B2GP-PLYP-D3(BJ)//ωB97X-D3(BJ) predicts that the IrHCl2⁻ + H dissociation channel of electron attachment to an isolated IrH2Cl2 molecule (remark: not checked against measurements) has a thermodynamic threshold energy at 0 K of -0.23 eV. PBE0-D3(BJ)//ωB97X-D3(BJ) gives the gas-phase dissociative ionization e⁻ + RuO2Br → RuOBr⁺ + O + 2 e⁻ (remark: not checked against measurements; a ground state's spin is unsure) a thermodynamic threshold energy at 0 K of 13.87 eV. ωB97M-V//ωB97X-D3(BJ) gives the gas-phase DEA process e⁻ + Fe(NO) → Fe + NO⁻ (remark: not checked against measurements; a ground state's spin is unsure; spin-contaminated) a thermodynamic threshold energy at 0 K of 0.69 eV. ωB97M-V//ωB97X-D3(BJ) predicts that the gas-phase EI fragmentation ZrF3(NH2) + e⁻ → [ZrF2(NH2)]⁺ + F + 2e⁻ (remark: not checked against measurements) has a thermodynamic threshold energy at 0 K of 13.72 eV. r2SCAN-D4//ωB97X-D3(BJ) predicts that the gas-phase dissociative electron attachment e⁻ + In(allyl)2 → In(allyl) + allyl⁻ (remark: not checked against measurements; a structure keeps a stray imaginary mode) has a thermodynamic threshold energy at 0 K of -0.13 eV. PBE0-D3(BJ)//ωB97X-D3(BJ) gives the gas-phase dissociative electron attachment e⁻ + SnCl2(NH3) → SnCl2⁻ + NH3 (remark: not checked against measurements) a thermodynamic threshold energy at 0 K of -0.69 eV. ωB97M-V//ωB97X-D3(BJ) gives the gas-phase dissociative ionization e⁻ + HfCpCl → HfCp⁺ + Cl + 2 e⁻ (remark: not checked against measurements; a ground state's spin is unsure; spin-contaminated) a thermodynamic threshold energy at 0 K of 11.48 eV. PBE0-D3(BJ)//ωB97X-D3(BJ) gives the gas-phase dissociative electron attachment e⁻ + InMe2Br → InMeBr + CH3⁻ (remark: not checked against measurements) a thermodynamic threshold energy at 0 K of 2.61 eV. ωB97M-V//ωB97X-D3(BJ) predicts that the gas-phase ion-pair formation e⁻ + ZnCp → Zn⁺ + Cp⁻ + e⁻ (remark: not checked against measurements) has a thermodynamic threshold energy at 0 K of 8.30 eV. ωB97M-V//ωB97X-D3(BJ) gives the gas-phase dissociative ionization e⁻ + CH4 → CH3 + H⁺ + 2 e⁻ a thermodynamic threshold energy at 0 K of 17.91 eV. ωB97M-V//ωB97X-D3(BJ) gives the gas-phase DI process e⁻ + Co(CO)2(NO) → 2e⁻ + Co(CO)(NO)⁺ + CO (remark: not checked against measurements; unsure, as CCSD(T) disagrees; spin-contaminated) a thermodynamic threshold energy at 0 K of 8.41 eV. PBE0-D3(BJ)//ωB97X-D3(BJ) gives the reaction PtCl3(g) + e⁻ → PtCl2(g) + Cl⁻(g) (remark: not checked against measurements) a thermodynamic threshold energy at 0 K of -1.60 eV. PBE0-D3(BJ)//ωB97X-D3(BJ) predicts that the NH2⁺ + Te(NH2) + 2e⁻ fragmentation channel of gas-phase Te(NH2)2 under electron impact (remark: not checked against measurements) has a thermodynamic threshold energy at 0 K of 13.34 eV. B2GP-PLYP-D3(BJ)//ωB97X-D3(BJ) gives the gas-phase dissociative electron attachment e⁻ + SeMeBr → SeMe⁻ + Br (remark: not checked against measurements) a thermodynamic threshold energy at 0 K of 0.48 eV. ωB97M-V//ωB97X-D3(BJ) gives the gas-phase ion-pair formation e⁻ + RhCp(py) → RhCp⁻ + pyridine⁺ + e⁻ (py: pyridine) (remark: not checked against measurements) a thermodynamic threshold energy at 0 K of 10.50 eV. CCSD(T)//ωB97X-D3(BJ) predicts that the gas-phase EI fragmentation CF3O + e⁻ → [CF3]⁺ + O + 2e⁻ (parent molecule: trifluoromethoxy radical) (remark: not checked against measurements) has a thermodynamic threshold energy at 0 K of 13.18 eV. B2GP-PLYP-D3(BJ)//ωB97X-D3(BJ) predicts that the gas-phase electron-impact dissociative ionization MnH(CO)4 + e⁻ → H⁺ + Mn(CO)4 + 2e⁻ (remark: not checked against measurements; a ground state's spin is unsure; spin-contaminated) has a thermodynamic threshold energy at 0 K of 16.60 eV. PBE0-D3(BJ)//ωB97X-D3(BJ) predicts that the gas-phase ion-pair process e⁻ + RhF(NH2) → RhF⁺ + NH2⁻ + e⁻ (remark: not checked against measurements; a ground state's spin is unsure) has a thermodynamic threshold energy at 0 K of 11.39 eV. CCSD(T)//ωB97X-D3(BJ) gives the gas-phase ion-pair formation e⁻ + CrMe2 → CrMe⁺ + CH3⁻ + e⁻ (remark: not checked against measurements) a thermodynamic threshold energy at 0 K of 9.31 eV. r2SCAN-D4//ωB97X-D3(BJ) predicts that the gas-phase dissociative electron attachment e⁻ + SiCl3(Me-amd) → SiCl3⁻ + Me-amd (Me-amd: N,N'-dimethylacetamidinato) (remark: not checked against measurements) has a thermodynamic threshold energy at 0 K of 1.29 eV. CCSD(T)//ωB97X-D3(BJ) predicts that the CO⁺ + PtCl(CO) + 2e⁻ fragmentation channel of gas-phase PtCl(CO)2 under electron impact (remark: not checked against measurements) has a thermodynamic threshold energy at 0 K of 14.96 eV. PBE0-D3(BJ)//ωB97X-D3(BJ) predicts that the gas-phase ion-pair formation e⁻ + GeMe2Cl → GeMeCl⁺ + CH3⁻ + e⁻ (remark: not checked against measurements) has a thermodynamic threshold energy at 0 K of 10.51 eV. r2SCAN-D4//ωB97X-D3(BJ) gives the gas-phase ion-pair formation e⁻ + HfCl2(OMe) → HfCl2⁻ + OCH3⁺ (rearranged) + e⁻ (remark: not checked against measurements) a thermodynamic threshold energy at 0 K of 11.51 eV. r2SCAN-D4//ωB97X-D3(BJ) predicts that the gas-phase ion-pair formation e⁻ + AlMe2(dmae) → AlMe(dmae)⁺ + CH3⁻ + e⁻ (dmae: 2-dimethylaminoethoxo) (remark: not checked against measurements) has a thermodynamic threshold energy at 0 K of 8.54 eV. B2GP-PLYP-D3(BJ)//ωB97X-D3(BJ) gives the gas-phase dissociative ionization e⁻ + Mo(dmae)2 → Mo(dmae)⁺ + dmae + 2 e⁻ (dmae: 2-dimethylaminoethoxo) (remark: not checked against measurements; a ground state's spin is unsure) a thermodynamic threshold energy at 0 K of 10.62 eV. r2SCAN-D4//ωB97X-D3(BJ) gives the gas-phase dissociative electron attachment e⁻ + Rh(Me-amd)(C2H4) → Rh(Me-amd)⁻ + C2H4 (Me-amd: N,N'-dimethylacetamidinato) (remark: not checked against measurements; a ground state's spin is unsure) a thermodynamic threshold energy at 0 K of 1.75 eV. ωB97M-V//ωB97X-D3(BJ) predicts that the gas-phase ion-pair formation e⁻ + GaF3(NHMe2) → GaF3⁻ + HNMe2⁺ + e⁻ (remark: not checked against measurements) has a thermodynamic threshold energy at 0 K of 8.16 eV. B2GP-PLYP-D3(BJ)//ωB97X-D3(BJ) predicts that the gas-phase dissociative electron attachment e⁻ + SiMe3(NiPr2) → SiMe2(NiPr2)⁻ + CH3 (remark: not checked against measurements) has a thermodynamic threshold energy at 0 K of 2.90 eV. ωB97M-V//ωB97X-D3(BJ) gives the HfF3⁻ + NH3⁺ ion-pair channel of gas-phase HfF3(NH3) under electron impact (remark: not checked against measurements) a thermodynamic threshold energy at 0 K of 9.77 eV. PBE0-D3(BJ)//ωB97X-D3(BJ) gives the gas-phase ion-pair formation e⁻ + Ta(NtBu)F → Ta(NtBu)⁺ + F⁻ + e⁻ (remark: not checked against measurements; a ground state's spin is unsure) a thermodynamic threshold energy at 0 K of 9.64 eV. r2SCAN-D4//ωB97X-D3(BJ) predicts that the dissociative ionization channel e⁻ + GeH2F → GeH2⁺ + F + 2e⁻ (gas phase, cation as an ion–neutral complex) (remark: not checked against measurements) has a thermodynamic threshold energy at 0 K of 13.32 eV. B2GP-PLYP-D3(BJ)//ωB97X-D3(BJ) gives the gas-phase ion-pair formation e⁻ + Zn(acac) → Zn⁺ + acac⁻ + e⁻ (acac: acetylacetonato) (remark: not checked against measurements) a thermodynamic threshold energy at 0 K of 8.29 eV.